Computed values

rhombohedral CdCu3SnSiO8 (R3m, #160) by DFT (PBEsol) -> magnetic moment 0.2 μ_B/atom
hexagonal ordered W0.5Mo0.5Co3 (P-6m2, #187), at 10 GPa by DFT (PBEsol) -> magnetic moment 0.2 μ_B/atom
Ag2Mn2AsSb (P4mm), on the lattice of Cu2Mn2AsSb by DFT (PBEsol) -> magnetic moment 0.0 μ_B/atom
trigonal manganese platinum selenide MnPtSe2 (P-3m1, #164) by SCAN -> magnetic moment 0.0 μ_B/atom
rhombohedral sodium ferrite (R-3m, #166), uniaxial strain ∥ [0001]: -0.8% by DFT (PBEsol) -> magnetic moment 0.2 μ_B/atom
gadolinium yttrium bromide GdYBr6, atomically thin sheet, ε_biax = +0.5% in plane by DFT (PBE) -> magnetic moment 0.9 μ_B/atom
trigonal cobalt aluminide (P-3m1, #164) by DFT (PBEsol) -> magnetic moment 0.7 μ_B/atom
orthorhombic potassium nickel aluminum fluoride K2NiAlF7 (Imma, #74) by PBE+U -> magnetic moment 0.0 μ_B/atom
cubic intermetallic VCr2Sn (Fm-3m, #225) by DFT-LDA (remark: doubtful) -> magnetic moment 0.7 μ_B/atom
NiBr2 (R-3m), +2.4% biaxial strain in the (0001) plane, other dimensions held by DFT (PBE) -> magnetic moment 0.7 μ_B/atom
monoclinic Co4Pb2O9F2 (C2/m, #12) by PBE+U -> magnetic moment 0.6 μ_B/atom
tetragonal intermetallic MnFePd6 (P4/mmm, #123) by revTPSS -> magnetic moment 1.1 μ_B/atom
monoclinic intermetallic MnFe2Ni3 (C2/m, #12) by BLYP -> magnetic moment 1.5 μ_B/atom
TiVO4 (Cmmm), -1% uniaxial strain along [001] by PW91 -> magnetic moment 0.2 μ_B/atom
NbTi2SnO8 (Imm2) by WC -> magnetic moment 0.0 μ_B/atom
tetragonal intermetallic Fe13Mn3 (P4/mmm, #123) by DFT (PBEsol) -> magnetic moment 1.9 μ_B/atom